DFT results

orthorhombic Pd6MoZr (space group Pmm2, No. 25) was studied in SevenNet-l3i5 (machine-learned potential), where its lowest q = 0 optical phonon frequency ν_opt (minus sign if imaginary) equals 71.94 cm⁻¹. Within PBEsol, orthorhombic VTiO4 (space group Cmmm, No. 65) (-3% uniaxial strain along [001]) is found to have a magnetization M of 0.17 Bohr magnetons per atom. Within PBEsol, orthorhombic Cu3Ru (space group Cmmm, No. 65) is found to have a density of 10.04 g/cm3, an avg. NN distance rNN of 2.471 Å, an a-axis lattice constant of 5.226 Å, a lattice parameter b of 7.473 Å, a cell parameter along the c axis of 2.471 Å and an average nearest-neighbor distance at the 12-coordinate Ru site of 2.576 Å. cubic SiTi (space group Fm-3m, No. 225) (-1.5% biaxial strain in the (001) plane, other dimensions held) was studied in r2SCAN, where its lowest q = 0 optical phonon frequency ν_opt (minus sign if imaginary) equals 400.9 cm⁻¹. Within PBE, delta-titanium(II) hydride is found to have an a-axis lattice constant of 4.423 Å, a density of 3.830 g/cm3, an avg. NN distance rNN of 1.915 Å, a minimum distance from Ti to its nearest neighbors of 1.915 Å and a longest Ti bond length in the first coordination shell of 1.915 Å. Measurements on it find a = 4.461 Å (fcc, made under electron beam, 1 Mrad/s, X-ray diffraction) and a density of 3.752 g/cm³ (fcc). Within SCAN, monoclinic PdNiGe2 (space group P2_1/m, No. 11) (remark: doubtful: it includes the strain energy of another functional's geometry) is found to have an E_form of -0.42 eV/atom. Within r2SCAN, tetragonal ThAsTe (space group P4/nmm, No. 129) is found to have an atomic volume of 27.7 Å3/atom. Within LDA, trigonal Sn2ZnNi (space group P-3m1, No. 164) (at 2.5 GPa) is found to have a DOS near EF (about ±0.2 eV) of 0.357 states/eV per atom and a mean carrier speed at the Fermi energy of 9.345 10⁵ m/s. trigonal Al2AsSb (space group P3m1, No. 156) (+2% biaxial strain in the (0001) plane) was studied in PBEsol, where its energy relative to the unstrained structure equals 8.197 meV atom⁻¹ and its average in-plane stress (tensile positive) equals 2.486 GPa. tetragonal NbHfC2 (space group P4/mmm, No. 123) was studied in PBE, where its elastic-constant Debye temperature TD equals 636.9 K. Within PET-OMat-S (machine-learned potential), HfNb3N4 (space group Pmm2) is found to have an atomic volume of 11.1 Å3/atom. cubic dimagnesium stannide was studied in MS2, where its longitudinal acoustic velocity (polycrystalline average) equals 4.716 km/s, its vt (polycrystal) equals 2.713 km/s and its elastic-constant Debye temperature TD equals 303.8 K. Experimentally, it has a Debye temperature of 240 K (300 K). hexagonal WC (space group P-6m2) (+1.5% biaxial strain in the (0001) plane) was studied in r2SCAN, where its DOS near EF (about ±0.2 eV) equals 0.145 states/eV per atom, its energy relative to the unstrained structure equals 12.81 meV atom⁻¹ and its average in-plane stress (tensile positive) equals 12.87 GPa. Ag (space group Fm-3m) was studied in SevenNet-l3i5 (machine-learned potential), where its modulus of rigidity (Hill average) equals 21.59 GPa, its isotropic Young's modulus in the Voigt–Reuss–Hill (VRH) scheme equals 60.12 GPa, its C11 equals 111.1 GPa, its C12 equals 84.25 GPa and its C44 equals 29.71 GPa. When Ag (Fm-3m) is measured, the shear modulus is 30.3 GPa (fcc), the Young's modulus is 76 GPa (fcc, annealed), the C11 is 120 GPa (fcc, single crystal, 298 K), the C12 is 93 GPa (single crystal, 300 K) and the C44 is 46 GPa (cubic, single crystal, 298 K). Within PBEsol, trigonal GaInSb2 (space group P3m1, No. 156) (-2% biaxial strain in the (10-10) plane) is found to have a calculated band gap Eg of 0.00 eV. In experiments on unstrained Ga0.5In0.5Sb (alloy, F-43m), the band gap is 0.43 eV. Within MACE-MPA-0+D3(BJ) (machine-learned potential), hexagonal GaInSe2 (space group P-6m2, No. 187) is found to have an E_form of -0.53 eV/atom. orthorhombic PtW (space group Pmma, No. 51) (-3% biaxial strain in the (100) plane) was studied in PBE, where its DOS near EF (about ±0.2 eV) equals 0.669 states/eV per atom, its mean carrier speed at the Fermi energy equals 4.064 10⁵ m/s, its energy relative to the unstrained structure equals 60.01 meV atom⁻¹ and its average in-plane stress (tensile positive) equals -22.09 GPa. Within SevenNet-0 (machine-learned potential), 3R-silver cobaltite is found to have an atomic volume of 10.9 Å3/atom. Within r2SCAN, rhombohedral AlInO3 (space group R-3c, No. 167) is found to have an effective mass of electrons of 0.31 m_e. Within rev-vdW-DF2, CaFeCO2 (space group P4/mmm) is found to have an atomic volume of 11.0 Å3/atom. γ-dimagnesium silicate (+1.8% shear strain between [001] and [110]) was studied in HSE06+D3(BJ), where its calculated band gap Eg equals 6.57 eV. When unstrained Mg2SiO4 (forsterite, Pnma) is measured, the band gap is 8.8 eV (298 K, approximate value). Within PBEsol, rhombohedral Bi2Ni2TiMg (space group R3m, No. 160) (-2% biaxial strain in the (0001) plane) is found to have a relative change in the (0001) interplanar spacing of 1.670 %. Within LDA, tetragonal NiRu5Ta2Ti2 (space group P4mm, No. 99) (-3.6% uniaxial strain along [100]) (remark: doubtful: the smearing may have much effect on the result) is found to have a magnetization M of 0.00 Bohr magnetons per atom. Within PBE, trigonal AlAg2Co (space group P3m1, No. 156) (at 10 GPa) is found to have a DOS near EF (about ±0.2 eV) of 0.592 states/eV per atom, a mean carrier speed at the Fermi energy of 4.225 10⁵ m/s, a spin polarisation in the vicinity of the Fermi level of -28.02 % and a largest local spin magnetic moment μ_spin of 0.935 Bohr magnetons. Within HSE06, rhombohedral In3AlSbP3 (space group R3m, No. 160) is found to have a calculated band gap Eg of 0.95 eV. InGa2P3 (space group Imm2) (at 8 GPa) was studied in HSE06@PBE, where its calculated band gap Eg equals 2.02 eV. tetragonal AlCo2Nb (space group P4/mmm, No. 123) was studied in PBE, where its E_form equals -0.36 eV/atom. Within optB88-vdW, orthorhombic B2NP (space group Cmm2, No. 35) (remark: without LO-TO splitting) is found to have an ω_max(Γ) of 1219 cm⁻¹. NaAgCl2 (space group P3m1) was studied in PBEsol, where its effective mass of electrons equals 0.37 m_e. trigonal Cd3Se2Te (space group P3m1, No. 156) (P3m1 order with 17% unlike pairs) was studied in bond-order (force field), where its atomic volume equals 29.6 Å3/atom. Within PBEsol, D019 GaTi3 (space group P6_3/mmc, No. 194) (+1.5% uniaxial strain along [11-20]) is found to have a calculated band gap Eg of 0.00 eV. monoclinic Pt3IrSi4 (space group Pm, No. 6) was studied in r2SCAN, where its DOS near EF (about ±0.2 eV) equals 0.219 states/eV per atom.